Task: estimate the DFT-PBEsol result for tetragonal CLi2N2 (space group #139).
Answer: stiffness matrix element C13 43.69 GPa, stiffness matrix element C33 139.6 GPa, stiffness matrix element C44 6.45 GPa and Hill-averaged Poisson ratio 0.365